First-principles data

crystal & space group & case & functional & remark & result \\
\hline
ZrO$_2$ with the monoclinic P21/c structure, Mg acceptors on 6.25% of the cation sublattice, O-site vacancies (3.12%) providing charge compensation & - & σ = 0, single SQS configuration, Zr$_{30}$Mg$_2$O$_{62}$ & HSE06 on r2SCAN+rVV10 geometries & not checked against measurements & energy relative to the polar orthorhombic Pca2_1 phase -65.6 meV per formula unit \\
alpha-quartz SiO$_2$ & P3$_2$21 & Bi$_{Si}$, energetically preferred configuration in each charge state & DFT-HSE06 & the supercell may bias an open shell's anisotropy; not checked against measurements & formation energy sensitivity to equibiaxial tensile strain in the (001) plane for the defect with charge 0, ∂E$_{form}$/∂ε -68 meV/%; minimum ∂E$_{form}$/∂ε over orientations, uniaxial tension along [100] with lateral relaxation, charge state 0 -53 meV/%; highest slope of formation energy vs. tensile strain among defect orientations, uniaxial stress along [100], charge 0 6 meV/% \\